* BiNa<sub>2</sub>S<sub>3</sub>SbTe [Cm], (3,3) superlattice: PET-OMat-S (machine-learned potential) cell volume per atom 26 Å^3/atom
* Bi<sub>3</sub>SbY<sub>4</sub> [Pm-3m]: DFT-PBE cell volume per atom 31 Å^3/atom
* Mg<sub>3</sub>SSe<sub>5</sub>Zn<sub>3</sub> [Cm], (1,1) superlattice: DFT-r2SCAN theoretical density 4.036 g/cm^3, mean nearest-neighbour (NN) spacing 2.457 Å, length of lattice vector a 21.12 Å, b 4.066 Å, unit cell dimension c 6.670 Å, conventional unit-cell parameter β 90.02 °
* GeHf<sub>2</sub>O<sub>8</sub>Si [I-4]: rSCAN (remark: doubtful: it includes the strain energy of another functional's geometry) E<sub>form</sub> -3.2 eV per atom
* Hf<sub>3</sub>Ta<sub>3</sub>Ti<sub>2</sub> [Pmma], (2,2) superlattice: DFT (LDA) density of states N(E) averaged over approximately E<sub>F</sub> ± 0.4 eV 1.695 states/eV per atom
* La2MnCoSiGe [Pmm2], 1 + 1 superlattice: DFT-PBEsol largest on-site spin moment 0.607 Bohr magnetons
* ordered InTe<sub>0.5</sub>Se<sub>0.5</sub>, atomically thin sheet: DFT-HSE06 (remark: doubtful) ionization potential (IP) 5.7 eV
* CrS<sub>4</sub>V [P222<sub>1</sub>], (2,2) superlattice: DFT-PBE theoretical density 2.544 g/cm^3, mean nearest-neighbour (NN) spacing 2.186 Å, length of lattice vector a 5.563 Å, b 9.770 Å, unit cell dimension c 5.552 Å, average distance from Cr to its 4 nearest neighbors 2.193 Å
* CrFN [Cmmm]: DFT-PBEsol density of states N(E) averaged over approximately E<sub>F</sub> ± 0.4 eV 0.390 states/eV per atom, spin polarization near E<sub>F</sub> 76.05 %, largest on-site spin moment 2.014 Bohr magnetons
* NiZnSb [F-43m]: DFT (LDA) density of states N(E) averaged over approximately E<sub>F</sub> ± 0.4 eV 0.374 states/eV per atom
* GeI<sub>2</sub>LaLu, atomically thin sheet, bilayer, parallel stacking, I over I: PBEsol+D3(BJ) (remark: doubtful: the smearing may have much effect on the result) ionization potential (IP) 4.4 eV
* Zn2Cd2S2TeSe [P-421m], 2 + 2 superlattice: DFT-PBEsol electron effective mass 0.09 m0